Calculated properties

r²SCAN predicts that Co substituting for Nb in NbS in P-3m1 (1 in 18) has a substitution energy E_sub of 1.4 eV.
rVV10 gives 4Hb-TaS2 an electronic density of states near the Fermi level (within about 0.4 eV) of 0.542 states/eV per atom.
r²SCAN gives V(S)^0 (next to 1 In and 2 Sc) in a sheet of ScInS3 (20-site supercell) (remark: doubtful) a VBM depth below vacuum of 6.4 eV.
MACE-MPA-0 (machine-learned potential) predicts that Ga2Al2NP3 in Cm, No. 8 has a mean atomic volume of 19 Å3/atom.
r²SCAN predicts that the (100) surface of ZrCuGa in Pnma (12.9 Å film) has an E_vac − EF of 4.7 eV.
HSE gives Mg3Zn3S4Se2 in Cm, No. 8 a calculated maximum bandgap in the neighbourhood of the Fermi energy of 3.295 eV and a calculated occupied-unoccupied gap of 3.295 eV.
r²SCAN gives the (001) surface of TiPt2Zn2 in C2/m (4.4 Å film) a nearest-neighbor distance averaged over all atoms of 2.642 Å, a separation of the film's two opposite outermost atomic planes of 3.406 Å and a shortest interatomic distance d_min of 2.627 Å.
MACE-MPA-0 (machine-learned potential) gives V(Nb)^0 in TiNbGe in P-62m, No. 189 (supercell size: 27 atoms, reference: pure elements) an E_f of 2.8 eV.
PET-OMAD-S (machine-learned potential) predicts that Sn(Si)^0 (site 4 of 6) in Sn2Si6C7Ge in Cm, No. 8 (supercell size: 32 atoms, reference: pure elements) has an E_f of 2.0 eV.
HSE gives Cu(Mg) (14-fold site) in Mg8YZn4 in I4/mmm, No. 139 (1-in-32 replacement) (remark: doubtful) a substitution energy E_sub of 0.3 eV.
HSE predicts that Sb(Ge)^0 in GaGeSb in P-3m1, No. 164 (supercell size: 24 atoms, reference: pure elements) (remark: doubtful: it includes the strain energy of another functional's geometry) has an E_f of 0.7 eV.
HISS+SOC gives W substituting for Sc in Sc3RuAl3Sn2 in P-62m (1 in 9) an electronic density of states near the Fermi level (within about 0.4 eV) of 0.180 states/eV per atom.
GGA-PBEsol predicts that Ge substituting for Sb (next to 3 Ag) in Ba2AgAuSb2 in P-6m2 (1 in 8) has an electronic density of states near the Fermi level (within about 0.4 eV) of 0.251 states/eV per atom.
r²SCAN gives PbCl2F in I4/mmm, No. 139 (remark: doubtful: the cell and its end members may not have kept one structure) a mixing energy relative to PbF3 and PbCl3 in the Fm-3m structure of -12.54 meV per atom.
HSE predicts that Al3GaP2As2 in P-1, No. 2 has a crystallographic density Dx of 3.377 g/cm³, a nearest-neighbor distance averaged over all atoms of 2.362 Å, a unit-cell parameter a of 7.880 Å, a b-axis lattice constant of 7.884 Å, a c-axis length of 8.037 Å and an average distance between Ga and its 4 nearest neighbours of 2.474 Å.
HSE predicts that Au2SiSb5Se6 in P1 (middle pair) has an electronic density of states near the Fermi level (within about 0.4 eV) of 0.247 states/eV per atom.
r²SCAN predicts that the (110) surface of RuCo2GeSi2 in P4mm, No. 99 (6.1 Å slab) has an electronic density of states near the Fermi level (within about 0.2 eV) of 0.501 states/eV per atom, a spin polarisation of the electronic states near the Fermi level of -6.95 % and a highest spin magnetic moment among all atomic sites of 0.954 μ_B.
PBEsol+SOC gives Mg14CuBi in P-6m2, No. 187 an electronic density of states near the Fermi level (within about 0.4 eV) of 0.423 states/eV per atom.
HSE gives the (010) surface of Sr2Sc2O5 in C2/m, No. 12 (4.1 Å slab) a specific surface energy of 1.0 J/m2.
GGA-PBEsol gives a slab model of the (100) surface of Ru3CoAl4 (slab thickness ca. 8 Å, Miller indices {110} referred to the underlying cubic lattice) a unit-cell parameter a of 4.156 Å, a b-axis lattice constant of 11.81 Å, a nearest-neighbor distance averaged over all atoms of 2.514 Å and a separation of the outermost nuclei along the surface normal of 6.279 Å.
MS-B86bl gives the (100) surface of D0a NbPt3 (4.6 Å slab) an electronic density of states near the Fermi level (within about 0.2 eV) of 0.906 states/eV per atom.
r²SCAN gives Ga(Si) (site 2 of 2) in ScSi2NbO8 in I-4, No. 82 (1-in-4 replacement) a substitution energy E_sub of 4.6 eV.
r²SCAN+D3(BJ) predicts that the (100) surface of Ag2CuSnSe4 in I-4 (14.7 Å film) has an E_vac − EF of 5.3 eV.
r²SCAN+SOC predicts that La(Zr) in AlB2-type ZrB2 in P6/mmm, No. 191 (1-in-8 replacement) has an electronic density of states near the Fermi level (within about 0.4 eV) of 0.120 states/eV per atom.